Q: What does harmonic transition-state theory on rev-vdW-DF2 give for the reaction Ir(hfac)(CO)2* + H* → Ir(CO)2* + Hhfac* on Ir(211) (Hhfac: hexafluoroacetylacetone (enol), hfac: hexafluoroacetylacetonate) (remark: this method missed its lab check on barriers; the path may rise further; only an estimate, as no saddle converged)?
A: The log10 of the forward rate constant in s⁻¹ (200 °C, per site at unit coverages) is -0.1, the log10 of the forward rate constant in s⁻¹ (300 °C, per site at unit coverages) is 2.3, the log10 of the forward rate constant in s⁻¹ (400 °C, per site at unit coverages) is 4.0 and the log10 of the backward rate constant in s⁻¹ (300 °C, per site at unit coverages) is 0.4.

Q: What does harmonic transition-state theory on r2SCAN+rVV10//rev-vdW-DF2 give for the reaction Ru(CH2CHCHCH2)(PhEt)* → Ru(cyclo[C(CHCH3)CHCHCHCHCH])(CH2CHCHCH2)* + H* on Ru(0001) precovered with 1.3 PhEt per nm² (1.59 nm² cell, PhEt: ethylbenzene) (remark: the same calculation in rev-vdW-DF2 missed its lab check on clean surfaces' barriers; an adsorbate's ring lies on the surface, and has nearly left its metal; may be too fast, as any rise to the separated fragments isn't counted)?
A: The log10 of the forward rate constant in s⁻¹ (200 °C) is 9.0, the log10 of the forward rate constant in s⁻¹ (300 °C) is 9.6 and the log10 of the forward rate constant in s⁻¹ (400 °C) is 10.1.

Q: What does harmonic transition-state theory on optB88-vdW//rev-vdW-DF2 give for the reaction Rh(Me-amd)(CO)2* + O* → Rh(CO)2* + CH3NC(CH3)(O)NCH3* on Rh(111) precovered with 10.2 O per nm² (1.57 nm² cell, Me-amd: N,N'-dimethylacetamidinate) (remark: the same calculation in rev-vdW-DF2 missed its lab check on clean surfaces' barriers; the barrier may be too high, as the path starts above the reactants' lowest state; DFT didn't follow the whole path; may be too fast, as any rise to the separated fragments isn't counted)?
A: The log10 of the forward rate constant in s⁻¹ (200 °C, per site at unit coverages) is -35.4, the log10 of the forward rate constant in s⁻¹ (300 °C, per site at unit coverages) is -26.9 and the log10 of the forward rate constant in s⁻¹ (400 °C, per site at unit coverages) is -20.9.

Q: What does harmonic transition-state theory on RPBE//rev-vdW-DF2 give for the reaction MoCp2Cl2* + Al(CH3)3* → MoCp2Cl* + Al(CH3)3Cl* on Mo(110) (remark: the barrier may be far too high, as the path may not begin at the reactant's lowest pose; only an estimate, as no saddle converged)?
A: The log10 of the forward rate constant in s⁻¹ (200 °C, per site at unit coverages) is 7.2, the log10 of the forward rate constant in s⁻¹ (300 °C, per site at unit coverages) is 8.2 and the log10 of the forward rate constant in s⁻¹ (400 °C, per site at unit coverages) is 9.0.